## Gd,Ge-codoped m-ZrO2 (P21/c), 6.25% Gd and 3.12% Ge per cation site, compensating V_O on 1.56% of O sites, fully relaxed, single Zr29Gd2GeO63 SQS
LDA results
tr(ε^S)/3 (static, relative): 19.2
smallest principal value of εr^S (static): 16.0
middle eigenvalue of the static dielectric tensor at fixed strain: 19.9
ε_max^S (static, largest principal value): 21.6

## LaSi2 in I41/amd, 0.2 at.% excess Si
r2SCAN + transition-state theory with r2SCAN vibrations results
remark: this method missed its lab check on diffusion in compounds; leaves out a mechanism that could be faster; a lower path may exist
Ea of Si net-transport diffusivity (not tracer) at 300 °C, ⊥ c: 1.73 eV
log10 of the mass-transport (not tracer) diffusion coefficient of Si in cm²/s at 100 °C in the basal plane: -24.4
log10 of the mass-transport (not tracer) diffusion coefficient of Si in cm²/s at 300 °C in the basal plane: -16.2
log10 of the mass-transport (not tracer) diffusion coefficient of Si in cm²/s at 400 °C in the basal plane: -14.0
basal-plane Arrhenius prefactor of the net-transport diffusivity of Si, not tracer: 0.1 cm²/s
activation volume for Si diffusion perpendicular to the c axis, net transport rather than tracer: 0.96 atomic volumes

## the reaction CH3C(CH3)C(CH3)CH3* → CH3C(CH2)C(CH3)CH3* + H* on Ru/Si-terminated CsCl-type RuSi(110)
r2SCAN+rVV10//rev-vdW-DF2 results
remark: the same calculation in rev-vdW-DF2 missed its lab check
activation energy from the adsorbed reactant: 0.90 eV
transition-state energy relative to the gas-phase reactant: 0.00 eV

## vacancy-compensated Ca-doped Pca2₁ ZrO2, Ca on 3.12% of cation sites and vacancies on 1.56% of O sites, (111) layer strained biaxially by -3%, random alloy modelled by a single Zr31CaO63 SQS, no domain walls, long axis as 1 and polarization direction as 3, fluorite taken as the nonpolar reference
LDA results
remark: not checked against measurements
elastic tensor component C44: 81 GPa
elastic tensor component C55: 83 GPa
elastic tensor component C66: 116 GPa

## the gas-phase reaction Ir(thd)(CO)2 + H2 → IrH(CO)2 + Hthd, thd: 2,2,6,6-tetramethyl-3,5-heptanedionato
transition-state theory on r2SCAN-D4//PBE0-D3(BJ) results
remark: not checked against measurements; the saddle lies below the separated products; oxidative addition wasn't searched
log10(k_obs/s⁻¹) under pseudo-first-order conditions, 100 Pa co-reactant, 200 °C: -9.8
log10(k_obs/s⁻¹) under pseudo-first-order conditions, 100 Pa co-reactant, 300 °C: -7.3
log10(k_obs/s⁻¹) under pseudo-first-order conditions, 100 Pa co-reactant, 400 °C: -5.5

## [Ce(OH)(H2O)7]³⁺ dissolved in water, triangular dodecahedral, 2S+1 = 1
B3LYP-D4/C-PCM with 12 explicit outer waters results
average Ce–OH bond length: 2.075 Å
average Ce–Ow bond distance: 2.490 Å
average number of hydrogen bonds donated to outer-sphere water molecules: 13.5
average number of hydrogen bonds accepted from outer-sphere water molecules: 2

## bare Ru(0001) surface, HfCl4 adsorbed on a full inhibitor layer of benzotriazole (bound by benzotriazole → C6H5N3*; 1.9 per nm²), 10 Pa gas pressure, 1.57 nm² cell
transition-state theory on r2SCAN+rVV10 results
remark: not checked against measurements; with estimated vibrations
log10 of the equilibrium fractional coverage of the molecular (non-dissociated) precursor state at 250 °C, ignoring its reactions: 0.0

## loss of a neutral I atom from gaseous IrI⁻ to give Ir⁻
ωB97M-V//ωB97X-D3(BJ) results
remark: not checked against measurements; a ground state's spin is unsure
ΔE_diss(0 K): 3.05 eV

## (001)-oriented TiO2/HfO2 superlattice in the rutile structure, 1 and 3 cation planes in turn, stress-free, space group Cmmm, the ideal rutile cell's axes a ≤ b, single domain at 0 K and fixed strain
LDA results
remark: the same calculation in r2SCAN+rVV10 missed its lab check; undoped rutile TiO2 comes out much too soft
mean out-of-plane relative permittivity over a field sweep of ±1 MV cm⁻¹: 52.4
out-of-plane ΔP at E = 1 MV/cm: 4.55 μC/cm²
stored energy density U at 1 MV/cm along the stacking direction: 2.26 J/cm³

## aluminium (Al) in Fm-3m, pair of nitrogen interstitials, supercell, N_sites = 108
r2SCAN results
remark: not checked against measurements; the interaction reaches far, so further shells and periodic images may matter; only an order of magnitude, with no vibrational entropy
log10 of the equilibrium association constant K = [XY]/([X][Y]) in dilute solution at 100 °C (pair and free-solute concentrations per host atom): 5.4
log10 of the equilibrium association constant K = [XY]/([X][Y]) in dilute solution at 400 °C (pair and free-solute concentrations per host atom): 3.2

## baddeleyite (zirconium oxide), C_O-C_O pair, charge +4, at a 3-fold site of O, C1 symmetry, local vibrational mode: the 2nd highest of 3
PBEsol at r2SCAN's lattice results
remark: its lab check passed, but had no case like this
harmonic frequency: 1058 cm⁻¹

## reaction Ni(tmeda)Cl* + AlH3Cl* → NiH(tmeda)Cl* + AlH2Cl* on Al/Ni-terminated NiAl(110), tmeda: tetramethylethylenediamine
harmonic transition-state theory on rev-vdW-DF2 results
remark: this method missed its lab check on barriers; the path may rise further; only an estimate, as no saddle converged; further bonds break past the saddle
log10 k_fwd (s⁻¹ per site, unit coverages) at 200 °C: -11.4
log10 k_fwd (s⁻¹ per site, unit coverages) at 300 °C: -7.0
log10 k_fwd (s⁻¹ per site, unit coverages) at 400 °C: -4.0
300 °C reverse rate constant per site at unit coverages, log10(k/s⁻¹): -9.2